monoclinic ZnBaAs2O7 [P21/c, #14]
functional: r2SCAN meta-GGA
shear modulus: 30 GPa
Young's modulus: 77 GPa

orthorhombic lithium strontium germanide (LiSr2Ge3) [Fmmm, #69]
functional: r2SCAN meta-GGA
shear modulus: 35 GPa
Young's modulus: 83 GPa

tetragonal lanthanum gallium antimonide (La2GaSb4) [P-4m2, #115]
functional: r²SCAN+rVV10
shear modulus: 30 GPa
Young's modulus: 77 GPa

Mg6FeO8 [Fm-3m]
functional: r2SCAN meta-GGA
shear modulus: 104 GPa
Young's modulus: 253 GPa